First-principles data

crystal & system & method & remark & 0/-1 ionization level above the VBM of bixbyite In$_{2}$O$_{3}$ [eV] \\
\hline
interstitial H atom close to the interface of a-Al$_{2}$O$_{3}$ with bixbyite-type In$_{2}$O$_{3}$(001) & 7.3 Å into the bixbyite In2O3 from interface 1, bonded to 1 O at charge +1, bonded to 2 In at charge -1 & TASK & one site in one model; a metastable level in HSE06; the same calculation in HSE06 missed its lab check & 1.64 \\